DFT results

Q: What does r²SCAN give for an O atom (bonded to 2 In and 2 Zn; 3.16 Å from the defect) at interstitial H (charge -1; as H on metal; nearest metals In at 1.9 Å, Zn at 1.9 Å, In at 2.3 Å, Ga at 3.1 Å and In at 3.3 Å) in low-density a-InGaZnO₄ model with ρ = 4.75 g·cm⁻³ (remark: such values missed their lab check; a learned potential made the glass; usually not the lowest form at this charge; includes a lasting rearrangement of the glass)?
A: The C_Q(¹⁷O) is -3.12 MHz and the electric-field-gradient (EFG) asymmetry η is 0.77.

Task: estimate the HISS result for the V_{O}-B_{Si} associate in quartz (SiO₂) (space group P3₂21) (overall spin moment 0 μB when the defect charge is +1, 1 μB when it is 0, metastable arrangement when it is +1) (remark: such values missed their lab check).
Answer: E_em^vert (e⁻ capture, initial q = +1) 1.51 eV, vertical photoionisation energy for electron release from charge state 0 6.94 eV, vertical emission energy for radiative capture of a hole by the defect in charge state 0 2.03 eV and vertical optical transition energy for hole ionization at q = +1 7.46 eV

Task: estimate the LAK on r2SCAN geometries result for an O atom (bonded to 2 In and 1 Zn; 2.96 Å from the defect) at interstitial H (charge -1; as H on metal; nearest metals In at 1.8 Å, Zn at 2.3 Å, Zn at 2.6 Å, Zn at 2.7 Å and In at 3.2 Å) in a-In-Zn-O (cation ratio In:Zn = 1:1) (remark: such values missed their lab check; a learned potential made the glass; usually not the lowest form at this charge).
Answer: C_Q(¹⁷O) 2.31 MHz

Task: estimate the a collision-limit estimate on PBE0-D3(BJ) result for the gas-phase reaction Al(dmp)3 → Al(dmp)2 + dmp (dmp: 3-dimethylaminopropyl) (remark: not checked against measurements).
Answer: upper bound on log10(k∞/s⁻¹) at 200 °C -13.0, upper bound on log10(k∞/s⁻¹) at 300 °C -6.9 and upper bound on log10(k∞/s⁻¹) at 400 °C -2.5

Task: estimate the CCSD(T)//ωB97X-D3(BJ) result for the reaction CH₃CHFCH₃(g) + e⁻ → CH₃CFCH₃⁻(g) + H(g) (parent molecule: 2-fluoropropane) (remark: not checked against measurements).
Answer: 0 K thermochemical limit for the reaction 3.97 eV

Q: What does r2SCAN+rVV10 give for the reaction MoO2Cl2 → MoOCl2* + O* at a full inhibitor layer of (dimethylamino)trimethylsilane (bound by SiMe3(NMe2) → SiC5H14N* + ½ H2; 2.0 per nm²) on clean (0001) surface of cobalt (simulation cell cross-section 1.47 nm²) (remark: not checked against measurements; its electronic state is in doubt)?
A: The transition-state energy relative to the separated reactants is -1.85 eV, the reaction barrier from the adsorbed state is 0.93 eV and the transition-state energy difference between the inhibited and uninhibited surfaces (inhibited − uninhibited, each at its best site) is 0.15 eV.

Q: What does rev-vdW-DF2 give for AlH₂Cl* dissociation to AlHCl* + H* at the (110) surface of molybdenum?
A: The Al-H separation at the saddle point for the dissociating bond is 1.90 Å, the ν‡ (magnitude of the imaginary frequency, fixed slab) is 97 cm-1, the net Bader charge on the adsorbate in the activated complex is -0.29 e and the zero-point energy correction to the forward activation energy is -0.03 eV.

Task: estimate the rev-vdW-DF2 result for Al(N(CH3)2)Cl adsorbed on Al/Ni-terminated NiAl(110).
Answer: total net Bader charge summed over the adsorbate atoms 0.20 e, work function change upon adsorption at one adsorbate per 0.94 nm² -0.23 eV and maximum harmonic vibrational wavenumber of the adsorbate 2979 cm-1

Q: What does r2SCAN + Landauer transport give for the Σ5 (110)/(7-10)[001] asymmetric tilt grain boundary in rock-salt TiN (remark: this method missed its lab check on pure metals' clean boundaries; may not be converged)?
A: The RA product is 1.91 fΩ m², the mean electron reflectivity seen from the (110) grain is 71.1 %, the mean electron reflectivity seen from the (71̄0) grain is 68.1 % and the Landauer conductance per unit cross-sectional area is 0.3645 ×10¹⁵ S/m².

Q: What does optB88-vdW//r2SCAN+rVV10 give for the reaction O-H* + AlMe2(OiPr) → O-AlMe2* + iPrOH (AlMe2(OiPr) = isopropoxodimethylaluminium) at a full inhibitor layer of aniline (bound by aniline + OH* → C6H6N* + H2O; 4.5 per nm²), less one molecule per cell, on amorphous Al2O3 with 7.2 OH per nm² (1.11 nm² cell) (remark: not checked against measurements; an unconfirmed saddle; one patch of a glass that a learned potential made; the slab has a lower form)?
A: The transition-state energy relative to the separated reactants is -0.25 eV, the reaction barrier from the adsorbed state is 0.89 eV and the transition-state energy difference between the inhibited and uninhibited surfaces (inhibited − uninhibited, each at its best site) is 2.16 eV.

Q: What does PBEsol + Landauer transport give for S at the Σ7 (321) symmetric tilt boundary with a [1̄11] tilt axis in fcc copper (solute in place of Cu, solute density per area 1.05 nm⁻²) (remark: the same calculation in r2SCAN missed its lab check on pure metals' clean boundaries; may not be converged)?
A: The excess specific resistance relative to the clean boundary is 0.121 fΩ m², the RA product is 0.276 fΩ m², the electron reflection coefficient R (mean) is 24.1 % and the Landauer conductance per unit cross-sectional area is 0.8708 ×10¹⁵ S/m².

Task: estimate the B2GP-PLYP-D3(BJ)//ωB97X-D3(BJ) result for F⁻ production by DEA to gas-phase CrF₄ with CrF₃ as the neutral fragment (remark: not checked against measurements).
Answer: 0 K thermochemical limit for the reaction 0.43 eV